Calculated properties

Task: estimate the r2SCAN with HSE06 band edges result for a Fe atom occupying an Al lattice site in ordered In0.5Al0.5P (P-4m2, No. 115) (remark: a charge may not be stable; this method missed its lab check).
Answer: lowest stable charge -2 e

Q: What does hybrid DFT (HSE06) give for a Ni atom occupying a Ga lattice site in ordered Ga0.875Al0.125As (F-43m, No. 216) (atomically ordered alloy, substitution at the 4a Wyckoff site, 4 neighbouring As atoms, average site–As distance 2.46 Å) (remark: a charge may not be stable; this method missed its lab check)?
A: The lowest stable charge is -2 e.

Task: estimate the hybrid DFT (HSE06) result for an Au atom occupying an Al lattice site in ordered Sc0.125Al0.875N (Cm, No. 8) (atomically ordered alloy, substitution at the 2a Wyckoff site, 4 neighbouring N atoms, average site–N distance 1.91 Å) (remark: a further charge may be stable).
Answer: lowest stable charge -2 e

Task: estimate the r2SCAN with HSE06 band edges result for a Ni atom occupying a Ga lattice site in ordered Ga0.25Al0.75P (P-43m, No. 215) (atomically ordered alloy) (remark: a charge may not be stable; this method missed its lab check).
Answer: lowest stable charge -2 e